Calculated properties

When a neutral arsenic vacancy defect in rhombohedral Al1 As1 In1 Sb1 in No. 160 (28-atom supercell, referenced to the pure elements) is calculated with r2SCAN meta-GGA, the ΔEf is 1.20 eV.

When a neutral silicon vacancy defect (site 4 of 6) in triclinic Ge5 Si6 Sn1 in No. 1 (24-atom supercell, referenced to the pure elements) is calculated with MACE-MPA-0 (machine-learned potential), the ΔEf is 1.27 eV.

We ran PET-OMat-S (machine-learned potential) on a neutral selenium vacancy defect in wurtzite CdSe (36-atom simulation cell, Cd-rich chemical potentials) and found that its ΔEf is 1.43 eV.

When a neutral oxygen vacancy defect (4-fold site) in β-Mn2V2O7 (33-atom supercell, referenced to the pure elements) is calculated with DFT (PBE), the ΔEf is 4.22 eV.

We ran SevenNet-0 (machine-learned potential) on a neutral oxygen vacancy defect (next to 2 Ga, 1 In and 1 Zn) in orthorhombic Ga1 In1 O4 Zn1 in No. 74 (28-atom supercell, referenced to the pure elements) and found that its ΔEf is 4.33 eV.

When a neutral P vacancy in B4SbP3 in P-43m (32-atom cell, from the pure elements) is calculated with PBE+D3 (remark: doubtful: it includes the strain energy of another functional's geometry), the ΔEf is 5.43 eV.

We ran r2SCAN+rVV10 on a neutral carbon vacancy defect in rhombohedral C1 Ca1 N2 in No. 166 (52-atom supercell, referenced to the pure elements) (remark: doubtful: it includes the strain energy of another functional's geometry) and found that its ΔEf is 3.44 eV.

We ran revPBE on a neutral potassium vacancy defect in cubic K1 P4 Sc3 V1 in No. 215 (36-atom supercell, referenced to the pure elements) (remark: doubtful: it includes the strain energy of another functional's geometry) and found that its ΔEf is 1.27 eV.

When a neutral silicon self-interstitial in rhombohedral ordered Ge0.6Si0.4 in No. 166 (30-atom simulation cell, Ge-rich chemical potentials) is calculated with DFT-LDA (remark: doubtful: it includes the strain energy of another functional's geometry), the ΔEf is 2.99 eV.

We ran r2SCAN+D3(BJ) on a neutral copper-on-germanium antisite in monoclinic Cu2 Ge1 Se3 in No. 9 (36-atom supercell, referenced to the pure elements) (remark: doubtful: it includes the strain energy of another functional's geometry) and found that its ΔEf is 0.34 eV.

We ran DFT (PBEsol) on a neutral niobium vacancy defect (next to 4 S and 3 Se) in a sheet of Nb2 Pd1 S3 Se3 (27-atom supercell, referenced to the pure elements) and found that its ΔEf is 5.62 eV.

When a neutral Se vacancy in Cd2SeTe in P-4m2 (32-atom cell, from the pure elements) is calculated with DFT (PBEsol), the ΔEf is 2.75 eV.

We ran r2SCAN meta-GGA on a neutral cobalt-on-germanium antisite in cubic Co7 Ge6 Ti4 in No. 229 (34-atom supercell, referenced to the pure elements) (remark: doubtful: it includes the strain energy of another functional's geometry) and found that its ΔEf is 1.58 eV.

We ran DFT (PBE) on a neutral yttrium vacancy defect in C15 YRh2 (24-atom simulation cell, Rh-rich chemical potentials) (remark: doubtful: it includes the strain energy of another functional's geometry) and found that its ΔEf is 0.52 eV.

When a neutral zirconium vacancy defect (site 2 of 2) in hexagonal Al1 C2 Ga1 Zr4 in No. 187 (32-atom supercell, referenced to the pure elements) is calculated with PET-OMat-S (machine-learned potential), the ΔEf is 4.85 eV.

We ran SCAN on a neutral indium-on-gallium antisite (site 1 of 4) in trigonal ordered In0.5Ga0.5N in No. 156 (48-atom supercell, referenced to the pure elements) (remark: doubtful: it includes the strain energy of another functional's geometry) and found that its ΔEf is 0.80 eV.